Computed values

When the band of the O-H stretch of OH bonded to Hf and Si (one mode per cell) at the reacting site after the step O-H* + Hf(OiPr)4 → O-Hf(OiPr)3* + iPrOH on α-cristobalite SiO₂(101) slab bearing 4.9 single silanols (≡Si-OH) per square nanometer of surface (cell area 1.6 nm²) is calculated with rev-vdW-DF2 (remark: the product may have lower forms), the mean bond distance of the stretching bonds is 0.979 angstrom.